{"compound": "Na3Ca2TaS6", "space_group": "C2/m", "method": "r2SCAN meta-GGA", "cohesive energy including spin-orbit coupling [eV per atom]": 4.41}
{"compound": "NiIrSn2", "space_group": "P-3m1", "method": "r2SCAN meta-GGA", "reflectivity (450 nm) [%]": 47, "reflectivity (550 nm) [%]": 54, "reflectivity (633 nm) [%]": 58, "reflectivity (650 nm) [%]": 58}
{"compound": "RbBeAsO4", "space_group": "Pna21", "method": "r2SCAN meta-GGA", "average volume per atom [Å³ per atom]": 14.4}
{"compound": "YNbGa", "space_group": "P4/nmm", "method": "r2SCAN meta-GGA", "Y 4d PDOS at E_F (states/eV/Y atom)": 0.38, "Nb 4d PDOS at E_F (states/eV/Nb atom)": 0.53, "Ga 4s PDOS at E_F (states/eV/Ga atom)": 0.007, "Ga 4p PDOS at E_F (states/eV/Ga atom)": 0.23}
{"compound": "C24H24B2O6", "space_group": "P-1", "method": "HSE06 hybrid DFT", "calculated bandgap [eV]": 3.92}
{"compound": "Y2Fe9Al8", "space_group": "R-3m", "method": "r2SCAN meta-GGA", "K_0 [GPa]": 121}
{"compound": "RhAu4Zn5", "space_group": "P4/mmm", "method": "r2SCAN meta-GGA", "color coordinate L*": 86, "a*": 4, "colour coordinate b*": 5, "C* value in CIELAB color space": 6}
{"compound": "K2Be(C2O4)2", "space_group": "Pnma", "method": "HSE06 hybrid DFT", "calculated bandgap [eV]": 5.29}